According to DFT (r2SCAN), Mn3Co5 (space group Pmm2) has a density of states within about 0.2 eV of the Fermi level of 1.299 states/eV per atom, a spin polarisation near the Fermi level of -15.14 % and a largest spin moment on one atom of 2.974 μB.
At the DFT-PBEsol level, Co1 Fe6 Mn1 (space group P4/mmm, #123) (-0.75% [001] uniaxial strain) shows a lattice constant a of 3.950 Å, a lattice constant c of 5.543 Å, a density of 8.621 g/cm³, a mean distance to the nearest neighbour of 2.410 Å, a shortest distance from Co to its first shell of neighbours of 2.418 Å and a longest distance from Co to its first shell of neighbours of 2.418 Å.
At the GW (G0W0 from PBE) level, hcp lithium metal shows a calculated band gap of 0.00 eV. Experiment gives Li (phase not stated) a band gap of 0 eV (a metal, no gap).
At the MACE-MPA-0 (machine-learned potential) level, O3 Sb1 Ti1 (space group R3m, #160) shows a shear modulus (Hill average) of 34.60 GPa, a Young's modulus (Hill average) of 92.58 GPa, an elastic constant C11 of 163.3 GPa, an elastic constant C12 of 92.96 GPa, an elastic constant C13 of 57.26 GPa and an elastic constant C33 of 130.9 GPa.
At the HSE12 level, Nb2 Ni5 Ta2 (space group Immm, #71) shows a calculated band gap of 0.00 eV.
At the rev-vdW-DF2 level, Al1 As1 Ga2 N2 (space group C2221, #20) shows a volume of 14.8 Å³/atom.
According to r2SCAN+D3(BJ), C10H10Cl2CdN6O2 (space group P-1, #2) (at 2 gigapascals) has a calculated smallest direct gap of 2.673 eV.
At the r2SCAN+D3(BJ) level, Mo1 S2 Se2 V1 (space group P-6m2, #187) shows a net moment of 0.16 μB/atom.
At the GAM level, Ag2 Mn3 Rh1 (space group Pm, #6) (remark: doubtful: it includes the strain energy of another functional's geometry) shows an energy of formation of 0.06 eV/atom.
According to DFT-PBEsol, Al1 Cu2 Pt2 (space group R-3m, #166) has a density of states within about 0.2 eV of the Fermi level of 0.583 states/eV per atom, a shear modulus (Hill average) of 68.91 GPa, a Young's modulus (Hill average) of 185.1 GPa, an elastic constant C11 of 315.0 GPa, an elastic constant C12 of 156.7 GPa and an elastic constant C13 of 123.4 GPa.
According to DFT-PBEsol, Cu2 Ge1 Sc2 Se8 Si1 (space group C2, #5) has a volume of 25.0 Å³/atom.
At the SevenNet-l3i5 (machine-learned potential) level, Nb1 Sb1 V1 Zr1 (space group I4/mmm, #139) shows a volume of 19.2 Å³/atom.
At the DFT (r2SCAN) level, C1 Ti2 (space group P-3m1, #164) (at the lattice parameters of CV2) shows an elastic constant C13 of 167.9 GPa, an elastic constant C33 of 450.9 GPa, an elastic constant C44 of 62.47 GPa, a Poisson's ratio (Hill average) of 0.340, a longitudinal speed of sound in a polycrystal of 8.791 km/s and a transverse speed of sound in a polycrystal of 4.329 km/s.
At the DFT (r2SCAN) level, YbBi2O4I (space group P4/mmm) (remark: doubtful: two programs disagree under PBEsol) shows a density of states within about 0.2 eV of the Fermi level of 0.472 states/eV per atom.
According to MACE-MPA-0 (machine-learned potential), KLaSn2O6 (space group P4/mmm) (+2.4% uniaxial strain along [100]) has a volume of 14.0 Å³/atom.
According to DFT (LDA), W3MoGe2Si6 (space group Pm) (+1% uniaxial strain along [010]) has a density of states within about 0.4 eV of the Fermi level of 0.162 states/eV per atom.
At the DFT-PBEsol level, Ba2 Pd1 Te1 (space group R-3m, #166) shows a mean electron mass of 0.25 m_e.
According to BLYP, CoPtNi2Si4 (space group Pm) (remark: doubtful: it includes the strain energy of another functional's geometry) has an energy of formation of -0.31 eV/atom.
At the DFT-PBEsol level, a sheet of ZrS2 (on the lattice of SnS2) shows an electron affinity of 5.33 eV.
According to hybrid DFT (HSE06), Co6 Nb1 Ti5 (space group Immm, #71) has a calculated band gap of 0.00 eV.
At the HSE12s level, Co2 Mo1 Ni7 W2 (space group C2/m, #12) (-1.5% biaxial strain parallel to (010)) shows a calculated band gap of 0.00 eV.
At the DFT (r2SCAN) level, Br6 Fe1 Na1 Rb2 (space group Immm, #71) (ferromagnetic alignment) shows a largest spin moment on one atom of 3.929 μB.
At the DFT (r2SCAN) level, Zr3W (space group Immm) shows a transverse speed of sound in a polycrystal of 2.310 km/s and an elastic Debye temperature of 278.4 K.
At the hybrid DFT (HSE06) level, CuAg3Cd2Ge2S2Te6 (space group P1) shows a lattice constant a of 7.500 Å, a lattice constant b of 7.542 Å, a lattice constant c of 8.628 Å, a density of 5.697 g/cm³, a mean distance to the nearest neighbour of 2.495 Å and a shortest distance from Cd to its first shell of neighbours of 2.638 Å.
According to hybrid DFT (HSE06), Cu1 Pb1 S3 (space group P21/m, #11) (remark: doubtful: it includes the strain energy of another functional's geometry) has an energy of formation of -0.07 eV/atom.
According to SOGGA, Br1 Cs1 F2 (space group R-3m, #166) has a volume of 30.6 Å³/atom.
At the GFN1-xTB (tight binding) level, Al1 B4 N5 (space group I-4, #82) shows a calculated smallest direct gap of 4.822 eV.
According to DFT-PBEsol, Al2 Co1 Fe1 Mn2 Rh2 (space group P-4m2, #115) has an energy of formation of -0.40 eV/atom.
At the WC level, Cd3 Hg1 S3 Te1 (space group P3m1, #156) shows a calculated band gap of 0.00 eV.
According to DFT-PBEsol, Nb2 Re1 Te8 W1 (space group Pmm2, #25) has a density of states within about 0.4 eV of the Fermi level of 0.554 states/eV per atom.
According to DFT (r2SCAN), Ca1 S4 Sr3 (space group P4/mmm, #123) has an elastic Debye temperature of 364.0 K.
According to DFT-PBEsol, Al4 Pd5 Sc1 (space group P4/mmm, #123) has a volume of 14.7 Å³/atom.